DFT results

[r²SCAN] calcium metasilicate (space group Imma): calcium electric field gradient (Vzz) = -0.50 ×10²¹ V/m², electric field gradient asymmetry η at the calcium nucleus = 0.40, Ca NQCC (absolute value) = 0.489 MHz, highest-frequency Ca NQR line = 0.103 MHz, silicon electric field gradient (Vzz) = -0.125 ×10²¹ V/m², electric field gradient asymmetry η at the silicon nucleus = 0.39
[r2SCAN+rVV10] TaCu3Po4 (space group P-43m): tantalum electric field gradient (Vzz) = 0.00 ×10²¹ V/m², copper electric field gradient (Vzz) = -1.89 ×10²¹ V/m², electric field gradient asymmetry η at the copper nucleus = 0.00, Cu NQCC (absolute value) = 10.0 MHz, highest-frequency Cu NQR line = 5.02 MHz, polonium electric field gradient (Vzz) = -18.6 ×10²¹ V/m²
[r²SCAN] ScZr4TiSi4 (space group P4/m): scandium electric field gradient (Vzz) = 1.50 ×10²¹ V/m², electric field gradient asymmetry η at the scandium nucleus = 0.03, Sc NQCC (absolute value) = 7.99 MHz, highest-frequency Sc NQR line = 1.71 MHz, zirconium electric field gradient (Vzz) = 2.48 ×10²¹ V/m², electric field gradient asymmetry η at the zirconium nucleus = 0.21
[r²SCAN] ZrSiAs2 (space group Pm): zirconium electric field gradient (Vzz) = 2.88 ×10²¹ V/m², electric field gradient asymmetry η at the zirconium nucleus = 0.53, Zr NQCC (absolute value) = 12.2 MHz, highest-frequency Zr NQR line = 3.50 MHz, silicon electric field gradient (Vzz) = -3.74 ×10²¹ V/m², electric field gradient asymmetry η at the silicon nucleus = 0.48
[r2SCAN+rVV10] AgPbBiBr6 (space group P-31c): silver electric field gradient (Vzz) = -0.25 ×10²¹ V/m², electric field gradient asymmetry η at the silver nucleus = 0.00, lead electric field gradient (Vzz) = 2.31 ×10²¹ V/m², electric field gradient asymmetry η at the lead nucleus = 0.00, bismuth electric field gradient (Vzz) = 1.79 ×10²¹ V/m², electric field gradient asymmetry η at the bismuth nucleus = 0.00
[r²SCAN] CaMgPd2In4 (space group Amm2): calcium electric field gradient (Vzz) = 2.74 ×10²¹ V/m², electric field gradient asymmetry η at the calcium nucleus = 0.77, Ca NQCC (absolute value) = 2.70 MHz, highest-frequency Ca NQR line = 0.543 MHz, magnesium electric field gradient (Vzz) = -1.43 ×10²¹ V/m², electric field gradient asymmetry η at the magnesium nucleus = 0.98
[r²SCAN] Ba2Pd6As3 (space group P-62m): barium electric field gradient (Vzz) = 0.75 ×10²¹ V/m², electric field gradient asymmetry η at the barium nucleus = 0.00, Ba NQCC (absolute value) = 4.30 MHz, highest-frequency Ba NQR line = 2.15 MHz, arsenic electric field gradient (Vzz) = -5.94 ×10²¹ V/m², electric field gradient asymmetry η at the arsenic nucleus = 0.31
[r²SCAN] Zr3Co8Ni (space group R3m): nickel electric field gradient (Vzz) = -0.14 ×10²¹ V/m², electric field gradient asymmetry η at the nickel nucleus = 0.00, Ni NQCC (absolute value) = 0.547 MHz, highest-frequency Ni NQR line = 0.274 MHz